rVV10 gives C4H4FN3O (P21/c) (at 6 GPa) (remark: doubtful: the cell isn't fully relaxed) a calculated lowest direct band-gap energy E_dir of 2.981 eV.
SevenNet-0 (machine-learned potential) predicts that BaAgPO4 (P-421m) has an E_form of -2.11 eV atom⁻¹.
HSE06+BSE predicts that MgSiO3 post-perovskite (Cmcm) (-3% biaxial strain in the (001) plane, other dimensions held) has a spectral reflectance at 589 nm of 8.422 %, a real part of the complex refractive index at 589 nm of 1.818, a real part of the complex refractive index at 193 nm of 2.035 and a k (193 nm) of 0.000. As measured, unstrained MgSiO3 (enstatite (orthorhombic)) has a refractive index of 1.65 (at 589 nm, single value).
EAM (force field) predicts that MgZrCo2 (Fm-3m) (remark: without LO-TO splitting) has a highest phonon wavenumber at q = 0 (without LO–TO splitting) of 354 cm^-1.